DFT results

When substitutional selenium in diamond (carbon) (charge -1, spin 1/2, about Cs symmetry, nucleus: C with 4 C at 1.51 to 1.55 Å, 3.78 Å from the atom with the most spin, mean of 2 alike) is calculated with PBEsol on HSE06 geometries (remark: this charge is never the stable one; probably depends on the cell's size), the isotropic ¹³C hyperfine coupling a is 23.3 MHz, the axial ¹³C hyperfine coupling b (A∥ = a + 2b) is 0.85 MHz and the net spin on the atom (in its Voronoi cell) is 0.011 electrons. We ran PBEsol on HSE06 geometries on a copper dopant on a silicon site in beta-silicon carbide (3C polytype, charge 0, spin 3/2, about Td symmetry, nucleus: C with 4 Si at 1.88 to 1.89 Å, 4.76 Å from the atom with the most spin, mean of 12 alike) and found that its isotropic ¹³C hyperfine coupling a is 3.64 MHz, its axial ¹³C hyperfine coupling b (A∥ = a + 2b) is 1.42 MHz and its net spin on the atom (in its Voronoi cell) is 0.038 electrons.